Task: estimate the RPBE at r2SCAN's lattice result for a Ca-for-Hf substitution neighboring a Si-for-Hf substitution (Ca(Hf)–Si(Hf)) in baddeleyite-type HfO2 (charge -2, C1 symmetry, local vibrational mode: the highest of 2, mainly a stretch of O-Si) (remark: its lab check passed, but had no case like this; the structure may be metastable in r2SCAN).
Answer: harmonic vibrational frequency 973 cm⁻¹

Task: estimate the r2SCAN+rVV10 result for the band of the Si-H stretch of SiH bonded to Ge and two Si (one mode per cell) at the reacting site after the step SiH2* → SiH* + H* (bridging neighbouring atoms of two dimers in one row (Si and Ge)) on otherwise bare Si(001)-2×1 (2.4 nm² cell) (remark: the product may have lower forms).
Answer: harmonic frequency 2086 cm⁻¹, anharmonic vibrational frequency in the Morse approximation 2001 cm⁻¹ and ω_harm (D in place of H) 1501 cm⁻¹

Task: estimate the rev-vdW-DF2 result for the band of the Hf-N stretch of N bonded to two C and Hf (mixed with the rock of CH3 bonded to C; rock of CH3 bonded to N; 2 modes per cell) at the reacting site after the step N-H* + Hf(NEtMe)4 → N-Hf(NEtMe)3* + HNEtMe on α-cristobalite SiO2(101) with 4.9 NH2 per nm² (1.6 nm² cell) (remark: such values missed their lab check in r2SCAN+rVV10; one of several forms of this termination; the product may have lower forms).
Answer: intensity-weighted band center in the harmonic approximation 553 cm⁻¹

Q: What does r²SCAN give for C on O's site next to interstitial H in bixbyite In2O3 in Ia-3 (charge -1, C1 symmetry, local vibrational mode: the 3rd highest of 4, an asymmetric In-C-In stretch) (remark: its lab check passed, but had no case like this)?
A: The harmonic vibrational frequency is 694 cm⁻¹ and the harmonic frequency with ¹³C substituted for ¹²C at the defect C atom is 674 cm⁻¹.

Task: estimate the RPBE at r2SCAN's lattice result for C on Si's site next to C on Si's site in beta-Si3N4 in P63/m (charge -4, C1 but nearly Cs symmetry, local vibrational mode: the highest of 5 found about its light atoms, an asymmetric N-C-C stretch) (remark: the structure may be metastable in r2SCAN; further local modes may be missing).
Answer: harmonic vibrational frequency 2173 cm⁻¹

Q: What does r²SCAN give for interstitial H next to interstitial H in C in Fd-3m (charge 0, C3v symmetry, local vibrational mode: the 2nd highest of 3, shared by the defect's H and H)?
A: The harmonic vibrational frequency is 3668 cm⁻¹, the harmonic frequency with both H atoms of the defect replaced by D is 2680 cm⁻¹ and the ω_harm (one ¹²C → ¹³C, 1.01 Å from defect H) is 3661 cm⁻¹.

Q: What does r2SCAN+rVV10 give for the band of the symmetric Mo-O stretch of O bonded to Mo and Ru (one mode per cell) at the reacting site after the step MoO2Cl2 → MoO2Cl* + Cl* on bare Ru(0001) (1.0 nm² cell) (remark: such values missed their lab check in r2SCAN+rVV10; the product may have lower forms)?
A: The harmonic frequency is 788 cm⁻¹.

Task: estimate the rev-vdW-DF2 result for the band of the C-C stretch of CH3 bonded to C (mixed with the rock of CH3 bonded to C; one mode per cell) at the reacting site after the step N-H* + Hf(NEtMe)4 → N-Hf(NEtMe)3* + HNEtMe on AlN(10-10), with one NH2 on each top Al and one H on each top N (0.9 nm² cell) (remark: the product may have lower forms).
Answer: harmonic frequency 1027 cm⁻¹

Task: estimate the r²SCAN result for a H interstitial neighboring a H interstitial (H(i)–H(i)) in diamond-cubic Ge in No. 227 (at the measured lattice, charge 0, Cs symmetry, local vibrational mode: the 2nd highest of 4, mainly a rattling of the whole H2 molecule) (remark: the cell may be too small; less sure, as it changed much in a smaller cell).
Answer: harmonic vibrational frequency 703 cm⁻¹ and harmonic frequency with both H atoms of the defect replaced by D 500 cm⁻¹

Task: estimate the ωB97X-D3(BJ) result for gaseous AuF3⁻ (doublet, anion of: gold trifluoride).
Answer: ω_1 (harmonic, 6 modes in ascending order) 117 cm⁻¹, ω_2 (harmonic, 6 modes in ascending order) 170 cm⁻¹, ω_3 (harmonic, 6 modes in ascending order) 178 cm⁻¹, ω_4 (harmonic, 6 modes in ascending order) 425 cm⁻¹, ω_5 (harmonic, 6 modes in ascending order) 511 cm⁻¹ and ω_6 (harmonic, 6 modes in ascending order) 539 cm⁻¹

Q: What does rev-vdW-DF2 give for the band of the bend of SiH bonded to three C (2 modes per cell) at the reacting site before the step H* + H* → H2(g) (at an atom of a step's edge and the lower terrace's nearest (C-H and Si-H); with very narrow terraces) on bilayer-stepped, H-terminated 4H-SiC(0001) (2.6 nm² cell) (remark: less sure, as it couples to atoms that were held)?
A: The intensity-weighted band center in the harmonic approximation is 782 cm⁻¹.

Task: estimate the PBEsol at r2SCAN's lattice result for Li on Ga's site next to interstitial Li in wurtzite GaN in P63mc (charge -1, Cs symmetry, local vibrational mode: the 3rd highest of 9 found about its light atoms, mostly of atoms other than the defect's Li and Li, in a phonon gap) (remark: its lab check passed, but had no case like this; further local modes may be missing).
Answer: harmonic vibrational frequency 499 cm⁻¹

Q: What does ωB97X-D3(BJ) give for gaseous BF2Cl⁺ (doublet, cation of: chlorodifluoroborane)?
A: The ω_1 (harmonic, 6 modes in ascending order) is 218 cm⁻¹, the ω_2 (harmonic, 6 modes in ascending order) is 337 cm⁻¹, the ω_3 (harmonic, 6 modes in ascending order) is 534 cm⁻¹, the ω_4 (harmonic, 6 modes in ascending order) is 557 cm⁻¹, the ω_5 (harmonic, 6 modes in ascending order) is 1134 cm⁻¹ and the ω_6 (harmonic, 6 modes in ascending order) is 1705 cm⁻¹.

Q: What does PBEsol at r2SCAN's lattice give for a F-for-O substitution neighboring a H interstitial (F(O)–H(i)) in corundum (Al2O3) (charge -2, C1 symmetry, local vibrational mode: the 2nd highest of 3, a bend or wag of H across its bonds to Al and Al)?
A: The ω_harm (80-site cell, 1 k-point) is 1311 cm⁻¹.

Task: estimate the HSE06 at r2SCAN's lattice result for a vacancy of Zr next to interstitial H in monoclinic ZrO2 in P21/c (charge -3, C1 symmetry, local vibrational mode: the highest of 2, mainly a stretch of O-H) (remark: the structure may be metastable in r2SCAN; rough, as the stretch pulls hard on its neighbours).
Answer: harmonic vibrational frequency 3486 cm⁻¹

Task: estimate the ωB97X-D3(BJ) result for gaseous H2O2⁻ (doublet, rearranged, anion of: hydrogen peroxide).
Answer: ω_1 (harmonic, 6 modes in ascending order) 342 cm⁻¹, ω_2 (harmonic, 6 modes in ascending order) 555 cm⁻¹, ω_3 (harmonic, 6 modes in ascending order) 987 cm⁻¹, ω_4 (harmonic, 6 modes in ascending order) 1636 cm⁻¹, ω_5 (harmonic, 6 modes in ascending order) 1884 cm⁻¹ and ω_6 (harmonic, 6 modes in ascending order) 3890 cm⁻¹